Simulation summary

compound & symmetry & functional & remark & direction-averaged hole drift mobility at 300 K [cm²/Vs] & μ_h,c (300 K) [cm²/Vs] \\
\hline
HgBeS2 & I-42d & PBEsol on HSE06 bands with spin–orbit coupling & doubtful & 20.39 & 19.79 \\